First-principles data

According to r2SCAN, hexagonal FeZr₆P₂ (P6̄2m, No. 189) has a Curie–Weiss temperature of 223 K. According to r2SCAN, Co2CrS4 (Imma) has a Curie–Weiss temperature of -307 K. At the r2SCAN+U level, Ca6VO8 (I4/mmm) shows a Curie–Weiss temperature of 0.20 K. According to r2SCAN+U, skutterudite Fe₄EuP₁₂ has a Curie–Weiss temperature of -17 K, a magnon stiffness of 589 meV Å² and an exchange stiffness constant Aex of 5.2 pJ/m. At the r2SCAN level, 4Hc-tantalum diselenide shows a Curie–Weiss temperature of 281 K. At the r2SCAN level, cubic Ir₂Sr₂O₇ (Fd3̄m, No. 227) shows a Curie–Weiss temperature of 15 K. At the r2SCAN level, cubic SnCo₆La₁₂ (Im3̄, No. 204) shows a Curie–Weiss temperature of 148 K. At the r2SCAN level, hexagonal Mn₃Ti₃Ge₂Si (P6̄2m, No. 189) shows a Curie–Weiss temperature of 589 K. According to r2SCAN, orthorhombic InCuTi (Cmcm, No. 63) has a Curie–Weiss temperature of 40 K. According to r2SCAN, orthorhombic CoZrSi (Pnma, No. 62) has a Curie–Weiss temperature of 141 K. At the r2SCAN level, rhombohedral PdFe₃Cu₂O₈ (R3̄m, No. 166) shows a Curie–Weiss temperature of -123 K. At the r2SCAN level, cubic Mn₄VNb (F4̄3m, No. 216) shows a Curie–Weiss temperature of -2160 K. According to r2SCAN, monoclinic RhCoRbSe₃ (P2₁/m, No. 11) (remark: With all its spins parallel, the crystal lies 71 meV per spin above this order in r2SCAN, which is far more than in the model. So its spins don't follow the model, and none of these values can be relied on) has a Curie–Weiss temperature of 5.6 K. At the r2SCAN level, cubic GaCr₃C (Pm3̄m, No. 221) shows a Curie–Weiss temperature of -246 K. According to r2SCAN, tetragonal Cr₂LaC₂ (I4/mmm, No. 139) (remark: The state that began with all its spins parallel has moments of quite other sizes, and lies 66 meV per spin above this order in r2SCAN, which is far less than in the model. So its spins don't follow the model, and none of these values can be relied on) has a Curie–Weiss temperature of -57 K. At the r2SCAN level, tetragonal PdIrV₂ (P4/mmm, No. 123) (remark: The state that began with all its spins parallel has lost its moments, and lies 7.5 meV per spin above this order in r2SCAN, which is far less than parallel spins do in the model. So its spins don't follow the model, and none of these values can be relied on) shows a Curie–Weiss temperature of -282 K. At the r2SCAN+U level, EuGd2O4 (Fd-3m) shows a Curie–Weiss temperature of 3.1 K. At the r2SCAN level, tetragonal InNiCo₂C (P4/mmm, No. 123) (remark: With all its spins parallel, the crystal lies 31 meV per spin above this order in r2SCAN, which is far more than in the model. So its spins don't follow the model, and none of these values can be relied on) shows a Curie–Weiss temperature of 2050 K. According to r2SCAN, La2Co2SnC (Immm) (remark: The state that began with all its spins parallel has moments of quite other sizes, and lies 21 meV per spin above this order in r2SCAN, which is far less than in the model. So its spins don't follow the model, and none of these values can be relied on) has a Curie–Weiss temperature of -4.8 K. At the r2SCAN+U level, orthorhombic Bi₂Eu (Cmcm, No. 63) shows a Curie–Weiss temperature of -46 K. At the r2SCAN level, orthorhombic SnFeLa₄ (Immm, No. 71) shows a Curie–Weiss temperature of 514 K. At the r2SCAN level, rhombohedral SnCrO₂ (R3̄m, No. 166) shows a Curie–Weiss temperature of 10 K. According to r2SCAN+U, orthorhombic EuKBr₃ (Cmcm, No. 63) has a Curie–Weiss temperature of 2.9 K. According to r2SCAN, hexagonal Co₃Ta₂Si (P6₃/mmc, No. 194) has a Curie–Weiss temperature of 3.9 K. At the r2SCAN level, cubic Cr₄InNiS₈ (F4̄3m, No. 216) shows a Curie–Weiss temperature of -59 K. At the r2SCAN level, Cr3B4 (Immm) (remark: The state that began with all its spins parallel has moments of quite other sizes, and lies 28 meV per spin above this order in r2SCAN, which is far less than in the model. So its spins don't follow the model, and none of these values can be relied on) shows a Curie–Weiss temperature of -239 K. According to r2SCAN, hexagonal NiVGe (P6₃/mmc, No. 194) has a Curie–Weiss temperature of -453 K. At the r2SCAN level, orthorhombic Pt₈NiV₂ (Immm, No. 71) shows a Curie–Weiss temperature of 89 K. At the r2SCAN+U level, monoclinic Al₂Eu₃Ge₄ (C2/m, No. 12) shows a Curie–Weiss temperature of 1.8 K. According to r2SCAN, cubic RuSrRa₂O₆ (Fm3̄m, No. 225) (remark: With all its spins parallel, the crystal lies 11 meV per spin above this order in r2SCAN, which is far more than in the model. So its spins don't follow the model, and none of these values can be relied on) has a Curie–Weiss temperature of 33 K. According to r2SCAN, cubic TiMnSr₂O₆ (Pm3̄m, No. 221) has a Curie–Weiss temperature of -237 K. At the r2SCAN level, ScCo2NiB (P4/mmm) shows a Curie–Weiss temperature of -222 K.